Formula	Symmetry	Theory	Result
Al11 Ga3	Immm	r2SCAN meta-GGA	Ga 4s orbital occupancy per atom 1.2; band center ε_4s − E_F of occupied Ga states -5.28 eV; Ga 4p orbital occupancy per atom 1.9; band center ε_4p − E_F of occupied Ga states -3.81 eV; Al 3p orbital occupancy per atom 2.0; band center ε_3p − E_F of occupied Al states -4.16 eV
Au5Zn	P4/mmm	r2SCAN meta-GGA	real part of the dielectric function at 633 nm -15; imaginary part of the dielectric function at 633 nm 3.1
Ni1 Pt5 Sc4	C2/m	r2SCAN meta-GGA	unscreened Drude plasma energy 3.55 eV; minimum unscreened ħω_p over polarizations 3.06 eV; position of the lowest plasmon resonance 11.46 eV; −ε′/ε″ (633 nm) 0.01; opaque-surface solar absorptance α_sol 42 %; visible light transmittance of a 10 nm film 24 %
Co2 Mg1 O8 V2	Pm	HSE06 hybrid DFT	calculated lowest direct bandgap 3.68 eV
Ga12 Mn1	Im-3m	r2SCAN meta-GGA	modulus of elasticity in shear 41.8 GPa; Young's modulus of elasticity 104 GPa; Poisson's ratio 0.24; ρ 6.46 g/cm³; K 67.0 GPa; universal anisotropy 0.09
Ga1 Sb1 Y2 Zr2	I4mm	r2SCAN meta-GGA	reflectance at 450 nm 43 %; reflectance at 550 nm 43 %; reflectance at 633 nm 45 %; reflectance at 650 nm 46 %
Hf5O2	C2/c	r2SCAN meta-GGA	DOS at the Fermi level (SOC included) 0.26 per eV per atom; atomization energy per atom with SOC 6.75 eV atom⁻¹
In1 Mg2 Sn2 Sr1	P-3m1	r2SCAN meta-GGA	real part of the dielectric function at 633 nm -5.6; imaginary part of the dielectric function at 633 nm 36